Simulation summary

Sr vacancy in Sr3SnAs4 in Pnma (site 8d at 0.05 0.55 0.31, in the growth that favours it most) was studied in r2SCAN+rVV10 with HSE06 band edges (remark: further charges may be stable), where its ΔH$_f$ (E$_F$ = E$_{VBM}$ + E$_g$/2) equals 0.95 eV. The (310) surface of Bi2(SeO3)2(SeO4) in C2/c (ending in Bi over BiO3) was studied in r2SCAN, where its outward relaxation of surface Bi atoms relative to the slab center equals -0.47 angstrom. A vacancy on the boron sublattice in Ga$_7$BN$_8$ in Cm was studied in r2SCAN with HSE06 band edges, where its ZPL energy for electron capture by the -2 charge state equals 1.28 eV, its reorganization energy for electron capture by the q = -2 defect equals 0.60 eV, its avg. phonon energy (e⁻ capture at q = -2) equals 60 meV, its Huang–Rhys factor (lower bound) for electron capture in the -2 charge state equals 10.1, its classical barrier height E$_b$ for radiationless electron capture at defect charge -2 equals 0.19 eV and its peak emission energy E$_{em}$ for electron capture at charge -2 (if radiative) equals 0.68 eV. Within r2SCAN with HSE06 band edges, substitutional magnesium on the lanthanum site in La$_6$WO$_{12}$ in R$\bar{3}$ is found to have a (+2/+1) double donor level above the valence band of 0.71 eV, a (+2/+1) double donor level below the conduction band of 3.86 eV, a (+1/-1) transition level above the valence band of 1.31 eV and a (+1/-1) transition level below the conduction band of 3.26 eV. Within r2SCAN+rVV10 with HSE06 band edges, substitutional tin on the indium site in InAlTe$_3$ in Cc (at the defect's most favorable μ limit) is found to have a formation energy E$_f$ of the defect with charge +1 for a Fermi level at the top of the valence band of 0.07 eV, a formation energy E$_f$ of the defect with charge 0 for a Fermi level at the top of the valence band of 0.89 eV and a formation energy E$_f$ of the defect with charge -1 for a Fermi level at the top of the valence band of 1.91 eV. Within r2SCAN with HSE06 band edges, interstitial S in chalcopyrite CuAlS2 in I-42d (remark: further charges may be stable) is found to have an unpaired-spin count for q = 0 of 0.00, an unpaired-spin count for q = -1 of 1 and an unpaired-spin count for q = -2 of 0.00. Within r2SCAN+rVV10, the (001) surface of CdZn3Se4 in Amm2 (ending in half a plane of CdZn over 2 Se, from the bulk band edges) is found to have an ionization energy of 5.51 eV. Ni$_2$Ta$_9$S$_6$ in P$\bar{6}$2m was studied in r2SCAN, where its calculated energy band gap equals 0.00 eV. Within r2SCAN, the (011) surface of Pt2Mo-type MoNi2 in Immm (ending in Ni over Mo) is found to have a direction-averaged surface stress (tensile positive) of 3.7 N/m. Within r2SCAN, a neutral vacancy on the palladium sublattice in Pd$_3$In in Pm$\bar{3}$m (in the palladium-rich limit) is found to have a ΔE$_f$ of 1.15 eV. Within HSE06, FeTi$_2$O$_2$(PO$_4$)$_2$ (100) in P2$_1$/c (outermost layer half a plane of Fe, subsurface O, from the bulk band edges) is found to have an electron affinity of 4.22 eV. Mg vacancy in chalcopyrite MgSiP2 in I-42d was studied in r2SCAN with HSE06 band edges, where its zero-phonon line energy E$_{ZPL}$ for capture of a hole by the defect with charge -2 equals 1.14 eV, its relaxation energy E$_{rel}$ (hole capture, initial charge -2) equals 0.13 eV, its peak emission energy E$_{em}$ for hole capture at charge -2 (if radiative) equals 1.01 eV and its emission bandwidth at 300 K for hole capture by a center of charge -2 equals 0.19 eV. A random alloy of LaTi$_{0.75}$Y$_{0.25}$O$_3$ in Pnma was studied in r2SCAN+U, where its average magnitude of the local Ti spin moment (atomic spheres) equals 0.66 μB. Within r2SCAN, a dilute Ga solute in FeSi$_2$ in P4/mmm (remark: it replaces Si; with a chemical potential of -0.09 eV for the replaced atom) is found to have an E$_{sol}$ relative to the pure solute element of 0.03 eV. Within HSE06, Cu$_2$GaAlO$_4$ (11$\bar{2}$0) in P$\bar{3}$m1 (outermost layer Cu$_2$GaAlO$_4$, subsurface Cu$_2$GaAlO$_4$, from the bulk band edges) is found to have an electron affinity of 2.58 eV. Within r2SCAN+rVV10, a self-trapped hole in Cd$_5$TeS$_4$ in I$\bar{4}$m2 (remark: no self-trapped carrier was found) is found to have a self-trapping energy E$_{ST}$ of 0.00 eV.